DFT results

BaBeSi [P63/mmc], (10-13) surface / r2SCAN+rVV10 / surface energy 0.92 J/m2
CaMg₂MoO₆ [R3] / r2SCAN / electronic contribution to the dielectric constant from r2SCAN 4.40
Ta₃Hg [P4/nmm] / r2SCAN / V/N 18.8 Å³/atom
Y₄C₇ [P2₁/c] / HSE06 / theoretical smallest direct gap 1.23 eV / theoretical band gap including spin-orbit coupling 1.18 eV
CsCl-type RhAl (210) surface / r2SCAN / electron work function 4.26 eV
NaAlO₂ (100) surface [P4₁2₁2] / r2SCAN / valence band maximum below the vacuum level 5.01 eV
Ca3(PO4)2 [R-3m] / r2SCAN / ρ_calc 3.48 g/cm³ / ΔE vs. competing phases 15 meV atom⁻¹ / cohesive energy 5.87 eV atom⁻¹; vs lab value: density = 3.47 g/cm³ (tuite); Ca3(PO4)2 (phase not stated): cohesive energy = 7278 kJ/mol (298 K, standard enthalpy of atomisation)
olivine-type Ca₂SiSe₄ / r2SCAN / electronic contribution to the dielectric constant from r2SCAN 4.67
MgIn₂SnAs₄ [I-42m] / HSE06 / theoretical smallest direct gap 0.92 eV / theoretical band gap including spin-orbit coupling 0.81 eV
SrAl₂Ge₂ [P-3m1] / r2SCAN / ΔEf -0.49 eV atom⁻¹
K₂B₄N₅H [P2₁/c] / r2SCAN / theoretical band-gap energy 2.47 eV
K2BaAl3Si3 [P63/mcm] / r2SCAN / ρ_calc 2.51 g/cm³ / ΔE vs. competing phases 46 meV atom⁻¹ / cohesive energy 3.38 eV atom⁻¹ / electronic density of states at the Fermi level N(EF) 0.30 per eV per atom
spinel Y₂CdSe₄ (100) surface [Fd-3m] / r2SCAN+rVV10 (remark: may be polar) / surface energy 0.77 J/m2
Sn2O3 [Iba2] / r2SCAN+rVV10 / modulus of rigidity 36 GPa / tensile modulus 84 GPa
Ca4Ga6O13 [I-43m] / HSE06 / theoretical smallest direct gap 4.90 eV / theoretical band gap including spin-orbit coupling 4.80 eV / ρ_calc 3.58 g/cm³ / ΔE vs. competing phases 34 meV atom⁻¹
Ni3Sn [P63/mmc], (0001) surface, slab: large / RPBE / H adsorption energy (RPBE) -0.72 eV / Cl adsorption energy (RPBE) -1.02 eV / hydrogen adsorption energy minus chlorine adsorption energy calculated with the RPBE functional 0.31 eV
TiTa₂Sb(PO₄)₆ [R3] / r2SCANh / ΔEf -2.58 eV atom⁻¹
CsInRu(CN)₆ [F-43m] / r2SCAN / ρ_calc 2.71 g/cm³ / cohesive energy 5.66 eV atom⁻¹
B3C2N5 [P3m1] / HSE06 / theoretical band-gap energy 1.12 eV
Ca₄Bi₂O₉ [P-3c1] / r2SCAN / V/N 14.4 Å³/atom
Nb₃Co₂Si [Fd-3m] / r2SCAN / ΔEf -0.34 eV atom⁻¹
Ag₃Mg₂AsO₆ [C2/m] / r2SCANh / V/N 11.9 Å³/atom
LiNbF₆ [R-3] / r2SCAN+rVV10 / ΔEf -3.40 eV atom⁻¹
Pr₁₀H₃(SeH)₃Se₁₂ [P6₃/m] / r2SCAN / V/N 23.0 Å³/atom
LaBiHfO₆ [P312] / r2SCAN / ΔEf -2.65 eV atom⁻¹
CsY₆Au₁₄ [P4/mmm] / r2SCAN / ΔEf -0.75 eV atom⁻¹
BeZrI6 [Cm], (010) surface / r2SCAN / valence band maximum below the vacuum level 6.52 eV
PbCd₂S₃ [Pmn2₁] / r2SCAN+rVV10 / ρ_calc 5.57 g/cm³ / ΔE vs. competing phases 55 meV atom⁻¹ / cohesive energy 3.19 eV atom⁻¹
Si₂BC₂P [Cmc2₁] / r2SCAN / ρ_calc 3.13 g/cm³ / ΔE vs. competing phases 186 meV atom⁻¹ / cohesive energy 5.87 eV atom⁻¹
SrY₂Sc₂Si₂S [P4/nmm], compare: mixture / PBEsol against the same mixture relaxed again / PBEsol decomposition energy ΔE_decomp (compound minus competing-phase mixture) 22 meV atom⁻¹
HfZrGe₂O₈ [I-4] / PBEsol / total magnetic moment per atom 0.00 μB per atom
rammelsbergite (NiAs₂) / r2SCAN / modulus of rigidity 68 GPa / tensile modulus 172 GPa